First-principles data

Crystal  Space group  Case  Functional  Calculated band gap [eV]
cubic Ba2TlSbO6  No. 225  biaxial ε∥ = -3%, (001) plane  HSE06  1.46
AlGa6As7  R3m  -  HSE06  1.45
triclinic C16H4Cl4As4  No. 2  external pressure of 1.5 GPa  rVV10  0.00
Nb3AlN  Cmcm  on the lattice of Nb3GaN  r2SCAN  0.00